Computed values

With transition-state theory on rev-vdW-DF2//r2SCAN+rVV10, we obtain for bis(cyclopentadienyl)cobalt adsorbed on a full inhibitor layer of bis(dimethylamino)dimethylsilane (bound by SiMe2(NMe2)2 + H* → SiC4H12N* + C2H7N; 2.1 per nm²), less one molecule per cell, on amorphous SiO$_2$ surface bearing 4.1 OH groups per nm² (1.45 nm² cell, gas at 10 Pa) (remark: not checked against measurements; one patch of a glass that a learned potential made; the reference layer relaxed to a lower form; the slab has a lower form; with estimated vibrations) a log10 of the equilibrium site occupancy (fraction of sites) by the intact molecule at 250 °C, neglecting reactions of -7.1.